1. Ca-Cu-In compound Ca3Cu2In9 (#71): DFT (r2SCAN) maximum ρλ over the transport axes 27.5 ×10⁻¹⁶ Ω m²
2. uranium zirconium nitride (UZr3N4) (#13): DFT (r2SCAN) maximum ρλ over the transport axes 22.3 ×10⁻¹⁶ Ω m²
3. Mg-Au-In compound MgAuIn (#189): DFT (r2SCAN) maximum ρλ over the transport axes 12.8 ×10⁻¹⁶ Ω m²
4. Hf-Ir-Cu compound Hf4IrCu3 (#47): DFT (r2SCAN) maximum ρλ over the transport axes 34.6 ×10⁻¹⁶ Ω m²
5. La-Sc-Ag compound LaSc2Ag (#99): DFT (r2SCAN) maximum ρλ over the transport axes 55.3 ×10⁻¹⁶ Ω m², spin polarization of the current -1 %
6. Co-Sn compound Co3Sn2 (#166): DFT (r2SCAN) maximum ρλ over the transport axes 18.4 ×10⁻¹⁶ Ω m², spin polarization of the current 76 %
7. CaLa2MgNi (P4/mmm): DFT (r2SCAN) maximum ρλ over the transport axes 19.7 ×10⁻¹⁶ Ω m²
8. thallium ytterbium indium telluride (TlYbInTe3) (#63): r2SCAN+rVV10 maximum ρλ over the transport axes 290 ×10⁻¹⁶ Ω m², spin polarization of the current 28 %
9. La-Co-In compound La5CoIn (#123): DFT (r2SCAN) maximum ρλ over the transport axes 27.5 ×10⁻¹⁶ Ω m²
10. lanthanum yttrium zinc germanide (LaYZn2Ge2) (#194): DFT (r2SCAN) maximum ρλ over the transport axes 54.7 ×10⁻¹⁶ Ω m²
11. barium hafnium nitride (BaHf3N4) (#194): DFT (r2SCAN) maximum ρλ over the transport axes 20.0 ×10⁻¹⁶ Ω m²
12. La-Ir-Sn compound La6IrSn2 (#189): DFT (r2SCAN) maximum ρλ over the transport axes 53.5 ×10⁻¹⁶ Ω m²
13. yttrium scandium zirconium nitride (YSc2ZrN4) (#160): DFT (r2SCAN) maximum ρλ over the transport axes 40.2 ×10⁻¹⁶ Ω m²
14. Y-Mg-Zn compound YMg3Zn (#11): DFT (r2SCAN) maximum ρλ over the transport axes 27.7 ×10⁻¹⁶ Ω m²
15. AuAs2Te (#10): DFT (r2SCAN) maximum ρλ over the transport axes 17.1 ×10⁻¹⁶ Ω m²
16. silver indium fluoride (AgIn4F12) (#139): DFT (r2SCAN) maximum ρλ over the transport axes 55.2 ×10⁻¹⁶ Ω m²
17. SrCuF6 (R-3m): DFT (r2SCAN) maximum ρλ over the transport axes 49.5 ×10⁻¹⁶ Ω m², spin polarization of the current 100 %
18. Sr-Ag-In compound SrAg2In5 (#71): DFT (r2SCAN) maximum ρλ over the transport axes 22.5 ×10⁻¹⁶ Ω m²
19. platinum indium germanide (PtInGe) (#166): DFT (r2SCAN) maximum ρλ over the transport axes 12.9 ×10⁻¹⁶ Ω m²
20. calcium magnesium iron oxide (Ca2MgFeO6) (#12): r2SCAN+U maximum ρλ over the transport axes 42.2 ×10⁻¹⁶ Ω m², spin polarization of the current -100 %
21. Mg-Ag-Ga compound Mg2Ag3Ga (#10): DFT (r2SCAN) maximum ρλ over the transport axes 13.9 ×10⁻¹⁶ Ω m²
22. La-Sc compound La2Sc3 (#166): DFT (r2SCAN) maximum ρλ over the transport axes 40.0 ×10⁻¹⁶ Ω m²
23. Ba-Au-In compound Ba5AuIn4 (#123): DFT (r2SCAN) maximum ρλ over the transport axes 35.8 ×10⁻¹⁶ Ω m²
24. Sc-Ni-Al compound Sc3Ni2Al7 (#166): DFT (r2SCAN) maximum ρλ over the transport axes 27.3 ×10⁻¹⁶ Ω m²
25. calcium copper aluminum germanide (Ca2Cu4AlGe3) (#115): DFT (r2SCAN) maximum ρλ over the transport axes 15.0 ×10⁻¹⁶ Ω m²
26. Zn-Al compound Zn5Al (#123): DFT (r2SCAN) maximum ρλ over the transport axes 8.14 ×10⁻¹⁶ Ω m²
27. Mg-Ag compound Mg5Ag3 (#139): DFT (r2SCAN) maximum ρλ over the transport axes 13.3 ×10⁻¹⁶ Ω m²
28. CuAl2S4 (I-42m): DFT (r2SCAN) maximum ρλ over the transport axes 86.4 ×10⁻¹⁶ Ω m², spin polarization of the current -99 %
29. Pd-Al-Bi compound Pd12AlBi3 (#123): DFT (r2SCAN) maximum ρλ over the transport axes 33.5 ×10⁻¹⁶ Ω m²
30. Pd2AsSe (#14): DFT (r2SCAN) maximum ρλ over the transport axes 33.9 ×10⁻¹⁶ Ω m²
31. Ba-Ag compound BaAg3 (#59): DFT (r2SCAN) maximum ρλ over the transport axes 60.3 ×10⁻¹⁶ Ω m²
32. lanthanum aluminum germanide (La2AlGe2) (#15): DFT (r2SCAN) maximum ρλ over the transport axes 50.8 ×10⁻¹⁶ Ω m², spin polarization of the current -21 %